Simulation summary

[r2SCAN] cubic BAs, ε_biax = +2.4% in the (110) plane: energy relative to the unstrained cell = 16.78 meV/atom, mean in-plane stress, positive in tension = 8.136 GPa
[PET-OMat-S (machine-learned potential)] alpha-Sn in Fd-3m, +1.6% biaxial strain in the (110) plane, other dimensions held: energy relative to the unstrained cell = 4.188 meV/atom, mean in-plane stress, positive in tension = 1.112 GPa